Computed values

crystal & symmetry & theory & result \\
\hline
Ag₃Zn₂In & P3̄m1 & r2SCAN meta-GGA & root mean square Fermi velocity 12.93 10⁵ m/s; a-axis plasma frequency 7.97 eV; ω_p,b 7.97 eV; c-axis plasma frequency 6.77 eV \\
NbS₂ & C2/m & r2SCAN meta-GGA & root mean square Fermi velocity 3.66 10⁵ m/s; a-axis plasma frequency 1.85 eV; ω_p,b 3.78 eV; c-axis plasma frequency 1.89 eV; average in-plane plasma frequency (r2SCAN) 2.99 eV \\
tetragonal Ta₅Si₃ & - & r2SCAN meta-GGA & root mean square Fermi velocity 5.35 10⁵ m/s; a-axis plasma frequency 3.91 eV; ω_p,b 3.91 eV; c-axis plasma frequency 4.02 eV \\
Cu₂In₃Sn & P4̄m2 & r2SCAN meta-GGA & root mean square Fermi velocity 11.36 10⁵ m/s; a-axis plasma frequency 7.34 eV; ω_p,b 7.34 eV; c-axis plasma frequency 6.74 eV \\
Au₂SnSb & P6̄m2 & r2SCAN meta-GGA & root mean square Fermi velocity 9.99 10⁵ m/s; a-axis plasma frequency 6.89 eV; ω_p,b 6.89 eV; c-axis plasma frequency 6.06 eV \\
Au₄Cd₃Zn & Im3̄m & r2SCAN meta-GGA & root mean square Fermi velocity 14.89 10⁵ m/s; a-axis plasma frequency 8.75 eV; ω_p,b 8.75 eV; c-axis plasma frequency 8.75 eV \\
TiTaC₂ & P6₃/mmc & r2SCAN meta-GGA & root mean square Fermi velocity 3.86 10⁵ m/s; a-axis plasma frequency 3.50 eV; ω_p,b 3.50 eV; c-axis plasma frequency 5.08 eV \\
Sr₂ZrNbO₆ & P2₁/c & r2SCAN meta-GGA & root mean square Fermi velocity 3.50 10⁵ m/s; a-axis plasma frequency 2.18 eV; ω_p,b 2.71 eV; c-axis plasma frequency 2.42 eV \\